Simulation summary

Q: What does DFT-PBE give for Cs₂MgPb₄ (space group Cmc2₁)?
A: The atomic volume is 49 Å3/atom.

Task: estimate the DFT-PBE result for Li₈MgGe (space group C2/c) (no spin).
Answer: theoretical density 1.42 g/cm3, cohesive energy Ec 1.96 eV atom⁻¹ and N(EF) 0.31 per eV per atom

Task: estimate the DFT-PBE result for Ba₂FeH₆ (space group Fm3̄m).
Answer: atomic volume 14 Å3/atom

Q: What does r2SCAN+rVV10 give for RbCr3As3 (space group P21/m)?
A: The theoretical band gap is 0.0 eV.

Task: estimate the r2SCAN+rVV10 result for Na₂(N₃)Br (space group P2₁/c).
Answer: theoretical band gap 4.5 eV

Task: estimate the r2SCAN+U result for NaCoZr₂F₁₁ (space group C2/m) (remark: the magnetic order is undecided).
Answer: net spin moment 0.0 μB per atom

Task: estimate the DFT (r2SCAN) result for CaBeO₂ (space group Pna2₁).
Answer: atomic volume 11 Å3/atom

Task: estimate the r2SCAN+U result for NiMn2SbO6 (space group P1).
Answer: highest magnetic moment on any atom 4.08 μB, spontaneous magnetization 0.75 T and energy gain of the FM state over the most stable alternative spin configuration -21 meV per magnetic atom

As measured, Ga2O3 (C2/m) has a cohesive energy of 4.94 eV per atom (heats of formation). As measured, Ga2O3 (α, R-3c) has a density of 6.4 g/cm³.
Task: estimate the DFT (r2SCAN) result for Ga₂O₃ (space group Pbcn).
Answer: theoretical density 6.63 g/cm3, decomposition energy (negative if stable) 77 meV/atom and cohesive energy Ec 4.85 eV atom⁻¹

In the lab, LuNiO3 (P21/c) shows an ordered moment of 0.7 μB (monoclinic P21/n, for Ni, smaller-moment Ni site, charge-ordered).
Task: estimate the hybrid DFT (HSE06) result for LuNiO₃ (space group P2₁/c).
Answer: highest magnetic moment on any atom 1.63 μB, spontaneous magnetization 0.23 T and energy gain of the FM state over the most stable alternative spin configuration 2 meV per magnetic atom

Q: What does DFT (r2SCAN) give for Mn₄Rh₅As (space group P4/m)?
A: The highest magnetic moment on any atom is 3.91 μB, the spontaneous magnetization is 1.53 T, the absolute spin polarisation at the Fermi level is 52 % and the energy gain of the FM state over the most stable alternative spin configuration is 28.4 meV per magnetic atom.

Q: What does r2SCAN+rVV10 give for CuIn₂AsSe₂ (space group I4̄m2)?
A: The formation enthalpy is -0.5 eV atom⁻¹.

Q: What does hybrid DFT (HSE06) give for CoAlWO₆ (space group P312)?
A: The theoretical band gap is 2.7 eV.

Q: What does DFT (r2SCAN) give for Sr₂AlSbO₆ (space group Cmcm)?
A: The theoretical band gap is 2.3 eV.

Task: estimate the DFT-PBE result for CaGdMg₂ (space group Fm3̄m).
Answer: theoretical density 3.44 g/cm3, decomposition energy (negative if stable) 15 meV/atom, cohesive energy Ec 2.23 eV atom⁻¹ and N(EF) 0.84 per eV per atom

When ZnSiP2 (I-42d) is measured, the smallest direct gap is 2.96 eV (chalcopyrite, 298 K, at Gamma).
Q: What does hybrid DFT (HSE06) give for chalcopyrite ZnSiP2 (space group I-42d)?
A: The theoretical Eg^dir is 1.98 eV.